ZrPbSe4 (zirconium lead selenide) [No. 164] by DFT (PBE) (remark: doubtful: it includes the strain energy of another functional's geometry) => ΔHf -0.69 eV/atom